First-principles data

Q: What does PET-OMAD-S (machine-learned potential) give for PdSeTe (space group P213, no. 198)?
A: The enthalpy of mixing ΔH_mix from the Pa-3 end members PdTe2 and PdSe2 is -2.703 meV/atom.